Computed values

At the r2SCAN level, LiMg₃Zn (Cmcm) shows a distance between the nearest lithium and magnesium atoms of 2.84 Å and a distance between the nearest magnesium and zinc atoms of 2.84 Å.
At the r2SCAN level, CoSi₃Y (Cmmm) shows a distance between the nearest cobalt and silicon atoms of 2.24 Å and a distance between the nearest yttrium and silicon atoms of 2.95 Å.